Calculated properties

When a (100)-oriented surface of tetragonal strontium cobalt tungstate (5.5 Å thick) is calculated with LDA (remark: not the ground state), the maximum local spin moment is 2.278 μ_B.

We ran HSE06 on the (100) surface of FePtCu (Imm2) (4.0 Å film) (remark: doubtful: the result may have an error that comes from the set-up or the analysis) and found that its maximum local spin moment is 3.470 μ_B.

We ran PBEsol on MnBiS2Br (C2/m) (remark: not the ground state) and found that its maximum local spin moment is 4.341 μ_B.

We ran HSE12s on corundum-type vanadium trioxide (R-3c) and found that its maximum local spin moment is 1.682 μ_B. As measured, V2O3 (R-3c) has an ordered moment of 1.2 μB (for V).

We ran LDA on a neutral H interstitial in LaInF6 (Fm-3m) (32-atom cell) (remark: doubtful: differences from other cells or methods may come from unequal k-meshes, smearings or other settings) and found that its maximum local spin moment is 0.352 μ_B.

When a thin (010)-oriented layer of FeSr2BaO5 (with a thickness of about 12 Å, orientation given in the ordered crystal's own axes) is calculated with HSE06, the maximum local spin moment is 3.850 μ_B.

When hexagonal cesium nickel tribromide (P63/mmc) is calculated with r2SCAN+rVV10, the maximum local spin moment is 1.554 μ_B.

We ran r2SCAN+rVV10 on monoclinic CrSc2F8 (C2/m) and found that its maximum local spin moment is 3.259 μ_B.

When monoclinic ordered Ba0.5Sr1.5CuSi2O7 (Cm) is calculated with AM05+U, the maximum local spin moment is 0.775 μ_B.

When monoclinic CuRaB2O5 (C2) is calculated with PBEsol, the maximum local spin moment is 0.595 μ_B.

We ran rVV10+SOC on a 2D sheet of orthorhombic neptunium(III) iodide (Cmcm) (2 layers thick) and found that its maximum local spin moment is 3.712 μ_B and its maximum absolute m_orb over all atomic sites is 3.068 μ_B.

We ran HISS on a (10-10)-oriented surface of rhombohedral PtCoF6 (R-3) (5.8 Å thick) and found that its maximum local spin moment is 3.181 μ_B.

We ran HSE06 on cubic TiYF6 (Fm-3m) and found that its maximum local spin moment is 0.909 μ_B.

When orthorhombic CoCaO2 (Cmmm) is calculated with HISS, the maximum local spin moment is 2.688 μ_B.

When a (001)-oriented surface of tetragonal NiBa2N2 (I4/mmm) (18.9 Å thick) is calculated with PBEsol, the maximum local spin moment is 0.942 μ_B.

We ran mTASK on triclinic CuMg2As2O8 (P-1) and found that its maximum local spin moment is 0.698 μ_B.

We ran r2SCAN+SOC on a (010)-oriented surface of monoclinic Li3SbNi2O6 (C2/m) (4.5 Å thick) and found that its maximum local spin moment is 1.613 μ_B and its maximum absolute m_orb over all atomic sites is 0.085 μ_B.

When the point defect Nb_Y in M-yttrium orthotantalate (1 of 4 replaced) is calculated with r2SCAN (remark: doubtful), the maximum local spin moment is 1.219 μ_B.

When the (100) surface of Eu2CN2Cl2 (C2/m) (4.7 Å film) is calculated with PBEsol, the maximum local spin moment is 6.702 μ_B.

We ran r2SCAN on the point defect Ga_Pb in trigonal PbAgCsF6 (P312) (dopant: Ga, 25%) and found that its maximum local spin moment is 0.282 μ_B.

We ran PBEsol on the (100) surface of BaCoTe2O8 (C2/m) (12.7 Å film) and found that its maximum local spin moment is 2.420 μ_B.

When the (010) surface of Na3SbCo2O6 (C2/m) (13.6 Å film) is calculated with PBEsol, the maximum local spin moment is 2.550 μ_B.

We ran Hartree-Fock on rhombohedral VZnLa2O6 (R-3) and found that its maximum local spin moment is 0.995 μ_B.

We ran HISS on a (111)-oriented surface of cubic NpCs2Br6 (Fm-3m) (12.7 Å thick) and found that its maximum local spin moment is 2.933 μ_B.